First-principles data

Crystal, Symmetry, System, Functional, Remark, Result
elementary step CH₃OH* + * → CH₃O* + H* on Ru(101̄1), -, -, RPBE//rev-vdW-DF2, not checked against measurements, reaction energy (each species adsorbed separately) -0.69 eV
hydrogenated amorphous carbon with 36 atomic percent hydrogen (simulated as C₉₆H₅₄), -, "one HF molecule, bottleneck of one supercell, 27-atom C ring, centered 1.53 Å from the nearest atom of the pristine host, shortest guest–host distance 1.69 Å for H···H", r²SCAN+rVV10, not checked against measurements; the glass is a bond-switching model, "barrier to permeation (highest point of the easiest path through the glass, relative to the free gas) 0.65 eV; barrier to diffusion (highest point of the easiest path through the glass, relative to the lowest site) 1.13 eV; zero-point correction to the barrier to permeation 0.06 eV"
N_O in low-density a-InGaZnO₄ (4.75 g/cm³), -, "EF = EC, μ = ½E(N₂) and ½E(O₂), site with original d(O–Ga) = 1.83 Å, d(O–Zn) = 2.00 Å, d(O–In) = 2.06 Å", HSE06 (relaxed in HSE06), "a learned potential made the glass; not checked against measurements, and a related check on crystals missed; one site in one model", formation energy (charge +1) 5.83 eV; formation energy (charge 0) 4.39 eV; formation energy (charge -1) 3.84 eV
cyclo[C(CHC)CCHCHCH](ads) → cyclo[C(CHC)CCCHCH](ads) + H(ads) over Al-terminated RuAl (100), -, -, optB88-vdW//rev-vdW-DF2, the same calculation in rev-vdW-DF2 missed its lab check, activation barrier from the adsorbed reactant 1.73 eV
"Y/Ta-codoped ZrO₂ in the antipolar Pbca phase, 6.25 cation% Y and 6.25 cation% Ta", -, "εxx = εyy = -2% referred to the polar phase's (001) plane, this phase's own lowest-energy orientation, one SQS realization, Zr₂₈Y₂Ta₂O₆₄", GGA-PBEsol, not checked against measurements, calculated band gap (counting any defect levels) 3.56 eV
rutile SnO2, P42/mnm, "F on O's site next to N on O's site, charge 0", r²SCAN, -, Bader charge of O (one atom 5.4 Å from the defect's centre) -1.29 e
gas-phase dissociative ionization e⁻ + Mo(NtBu)Br → Mo(NtBu) + Br⁺ + 2 e⁻, -, -, PBE0-D3(BJ)//ωB97X-D3(BJ), not checked against measurements; a ground state's spin is unsure, thermochemical threshold energy at 0 K 16.42 eV
gaseous LaH, -, name: lanthanum monohydride, binary-encounter-Bethe (BEB) theory on Hartree-Fock orbitals with an ωB97M-V threshold, not checked against measurements; its ionization threshold is unsure; Hartree-Fock's electronic state may differ from DFT's; spin-contaminated, "electron-impact ionization rate coefficient (Maxwellian electrons, kT = 2 eV) 5.3e-15 m³/s; electron-impact ionization rate coefficient (Maxwellian electrons, kT = 3 eV) 1.8e-14 m³/s; electron-impact ionization rate coefficient (Maxwellian electrons, kT = 5 eV) 5.2e-14 m³/s; electron-impact ionization rate coefficient (Maxwellian electrons, kT = 10 eV) 1.3e-13 m³/s"
"dried amorphous SiO2, with strained, exposed Si and 1.4 free OH per nm²", -, "N atom (in C9H24N3Zr; bonded to 2 C and Zr; N-C 1.44 to 1.45 Å, N-Zr 2.04 Å) of reacted Zr(NEtMe)4 (split into C9H24N3Zr (on O and Si) and C3H8N (on Si)), coverage 0.69 per nm²", PBEsol ΔSCF on r²SCAN+rVV10 geometries, "its lab check passed, but had no case like this; one small patch, and a learned potential made the glass; the surface is metastable, as it has a lower form; other products may be lower", "core-level N 1s binding energy (from the vacuum level of the adsorbate-free surface, calibrated to one measured line) 403.07 eV"
SiClF₂(ads) → SiF₂(ads) + Cl(ads) on Si-terminated PtSi(011) (axes b < a < c), -, -, harmonic transition-state theory on rev-vdW-DF2, this method missed its lab check on barriers, "log10 of the forward rate constant in s⁻¹ (200 °C) 9.0; log10 of the forward rate constant in s⁻¹ (300 °C) 9.6; log10 of the forward rate constant in s⁻¹ (400 °C) 10.0; log10 of the backward rate constant in s⁻¹ (300 °C, per site at unit coverages) 7.0"
M-phase (P21/c) Hf₀.₅Zr₀.₅O₂ (110) film with 8 layers of metal ions and vacuum on both sides, -, "Hf/Zr alternating plane by plane, εxx = εyy = -3%, unpassivated", r²SCAN+rVV10, not checked against measurements, "in-plane stress along the cell's 5.11 Å edge (of the equally strained bulk crystal, positive if tensile) -7.63 GPa; in-plane stress perpendicular to the cell's 5.11 Å edge (of the equally strained bulk crystal, positive if tensile) -14.39 GPa; in-plane shear stress magnitude along the cell's 5.11 Å edge (of the equally strained bulk crystal) 0.83 GPa; surface stress along the cell's 5.11 Å edge (positive if tensile) -3.97 N/m; surface stress perpendicular to the cell's 5.11 Å edge (positive if tensile) 0.56 N/m; magnitude of the shear surface stress along the cell's 5.11 Å edge 0.69 N/m"
beta-gallium(III) oxide, -, "Cu(Ga), most stable configuration of each charge state", DD-r²SCAN, the supercell may bias an open shell's anisotropy; not checked against measurements, "slope of the formation energy with tensile biaxial strain in the (001) plane (charge +1, Fermi level at the valence band top) -36 meV/%; slope of the formation energy with tensile strain under uniaxial stress along [100] (charge +1, Fermi level at the valence band top) -21 meV/%"
TiN(111) with a complete O monolayer at the would-be N positions and 1/3 ML of H bound to O, -, "C atom (in C5H9N2, which has no bond to the surface; bonded to H, C and N; one of 2 alike) of reacted 1,3-dimethylimidazol-2-ylidene (turned into C5H9N2 (with H from the slab, with no bond to the surface)), adsorbate coverage of 1.08 per nm²", RPBE ΔSCF on r²SCAN+rVV10 geometries, "its lab check passed, but had no case like this; an idealized termination; other products may be lower; the hole is probably overscreened in this small cell; a charge-transfer final state, so the main line may lie higher", "core-level C 1s binding energy (from the Fermi level, calibrated to one measured line) 286.45 eV"
gaseous Se(OH)(OMe), -, name: hydroxo(methoxo)selenium, ωB97X-D3(BJ), -, zero-point energy 1.547 eV; lowest harmonic wavenumber 115 cm-1; highest harmonic wavenumber 3842 cm-1
dissociation of adsorbed Al(CH₃)₃ into adsorbed Al(CH₃)₂ and CH₃ on the Al-terminated Al₃Ti(110) surface, -, -, rev-vdW-DF2, this method puts whole depositions too far uphill, reaction energy (each species adsorbed separately) -0.08 eV
AlAs, F-43m, "slip by 1/6[11-2] on (111), in the glide set, under 2% tensile biaxial strain in the plane", LDA on r²SCAN geometries, not checked against measurements, unstable stacking fault energy (relaxed only along the normal) 1238 mJ/m²; fault energy after the whole slip (relaxed only along the normal) 29.5 mJ/m²
amorphous In-Ga oxide (In:Ga = 1:2), -, "O atom (bonded to 2 In and 2 Ga; to 2 In and 1 Ga without the defect; 2.96 Å from the defect) at interstitial H (charge -1; as a hydroxyl; nearest metals Ga at 2.3 Å, Ga at 2.5 Å, In at 2.7 Å, Ga at 2.9 Å and In at 3.1 Å)", HSE06 on r²SCAN geometries, "such values missed their lab check; a learned potential made the glass; metals trap two of the electrons, and in HSE06 such forms are almost never as stable as charge +1", quadrupole coupling C_Q of ¹⁷O 3.46 MHz
magnesium-doped wurtzite ZnO (33.3% of cation sites), -, "relaxed lattice parameters and positions (zero stress), one Zn₃₂Mg₁₆O₄₈ SQS, no configurational averaging", r²SCAN, not checked against measurements, longitudinal sound speed along c at open circuit 6.85 km/s
amorphous In-Ga-Zn oxide (In:Ga:Zn = 4:1:1), -, "Zn atom (bonded to 5 O; to 4 O without the defect; 2.82 Å from the defect) at interstitial H (charge +1; as a hydroxyl; nearest metals Zn at 2.2 Å, Zn at 2.3 Å, In at 2.7 Å, In at 2.7 Å and In at 2.8 Å)", r²SCAN, such values missed their lab check; a learned potential made the glass; includes a lasting rearrangement of the glass, quadrupole coupling C_Q of ⁶⁷Zn 15.2 MHz; field-gradient asymmetry η 0.40
Al2O3 on As-terminated GaAs(001), -, Al atom (bonded to 3 O at 1.80 to 1.83 Å and 1 As at 2.41 Å; 1.3 Å into the amorphous Al2O3 from the interface) in a stack, HSE, one small model of the interface, intrinsic-atomic-orbital (IAO) charge of Al (ground state) 1.10 e
gas-phase dissociation Cu(acac)(N2)⁺ → Cu(N2)⁺ + acac, -, acac: acetylacetonato, ωB97M-V//ωB97X-D3(BJ), not checked against measurements, dissociation energy at 0 K 3.00 eV
single Rh adatom at a B-type step on Rh(111) with Ge in every other edge site, -, -, transition-state theory on r²SCAN+rVV10 with PBEsol's prefactor, "this method missed its lab check on barriers; the adatom is metastable, as it's lower once it enters or rearranges the surface; the slab's magnetism may be an artefact; the added element's arrangement is assumed; the prefactor is assumed, and may be tenfold off; only a scale, as the barrier is under 3 kT", rate per path of descending the step by exchange (25 °C) 2.9e+11 s⁻¹; rate per path of descending the step by exchange (100 °C) 4.3e+11 s⁻¹; rate per path of descending the step by exchange (250 °C) 6.8e+11 s⁻¹; rate per path of descending the step by exchange (400 °C) 8.7e+11 s⁻¹
gaseous AsH2⁻, -, "singlet, anion of: arsenic dihydride", ωB97X-D3(BJ), -, harmonic wavenumber (mode 1 of 3 in ascending order) 992 cm-1; harmonic wavenumber (mode 2 of 3 in ascending order) 2128 cm-1; harmonic wavenumber (mode 3 of 3 in ascending order) 2129 cm-1
InAl7N8, Cm, "Cr on Al's site, an ordered alloy, on the 4b site with 4 N neighbours at a mean 1.89 Å", r²SCAN with HSE06 band edges, such peaks were too low in GaN; this method missed its lab check on levels, emission peak if radiative (hole capture at charge 0) 1.94 eV
"wurtzite AlN doped with 8.33% In on the cation sites, with the dopants aligned in continuous columns along the c axis", -, fully relaxed Al₄₄In₄N₄₈ supercell, r²SCAN+rVV10, -, volume per cation site 21.46 Å³; c/a ratio 1.605; mean internal parameter u 0.3812
gas-phase dissociative ionization e⁻ + Ti(MeCp)F3 → Ti(MeCp)F2⁺ + F + 2 e⁻, -, -, B2GP-PLYP-D3(BJ)//ωB97X-D3(BJ), not checked against measurements, thermochemical threshold energy at 0 K 12.87 eV
"fluorinated anatase TiO2(001), with 4.7 terminal F per nm²", -, "etch step HCl(g) → Cl (on 1 Ti) + H (on 1 O) (HCl splitting its H-Cl bond, starting over Ti and O), 1.28 nm² cell", rev-vdW-DF2//r²SCAN+rVV10, not checked against measurements, activation barrier (from the adsorbed state) 0.19 eV; transition-state energy (relative to the separated reactants) 0.02 eV; reverse barrier 0.45 eV; overall barrier (largest rise from any state to a later one) 0.19 eV
hexagonal tantalum disilicide (TaSi₂), "P6₂22, #180", "Si lattice sites left vacant at random, defect-to-lattice-site ratio 12.2:100, corresponding to 18% of the silicon positions", r²SCAN on PBEsol geometries, -, rough share of the projected density of states at the Fermi level (on Ta) 85 %; rough share of the projected density of states at the Fermi level (on Si) 15 %
elementary step MoOF₄* + * → MoOF₃* + F* on Mo(110), -, -, optB88-vdW//rev-vdW-DF2, this method puts whole depositions too far uphill, reaction energy (each species adsorbed separately) -0.61 eV
a-Al₂O₃ with OH coverage of 7.2 nm⁻², -, "C atom (bonded to 3 H and N; one of 2 alike) of intact adsorbed 1,3-dimethylimidazol-2-ylidene, adsorbate coverage of 0.90 per nm²", PBEsol ΔSCF on r²SCAN+rVV10 geometries, "not checked against measurements; one small patch, and a learned potential made the glass; the surface is metastable, as it has a lower form", core-level C 1s binding-energy shift (relative to C bonded to 3 H and N in gaseous IMe) -0.10 eV
dipolar dissociation (DD) of an isolated SnCl₃(NiPr₂) molecule by electron impact to give SnCl₃⁻ and isomerized NiPr₂⁺, -, -, B2GP-PLYP-D3(BJ)//ωB97X-D3(BJ), not checked against measurements, thermochemical threshold energy at 0 K 3.54 eV
cubic ordered In₀.₇₅Al₀.₂₅As, "P4̄3m, #215", "Mo(In), ordered alloy", DD-RSH-CAM, "spin-orbit coupling matters here, and is left out; less sure for a partly filled d or f shell", transition level above valence band (+1/0) 0.80 eV; transition level below conduction band (+1/0) 0.35 eV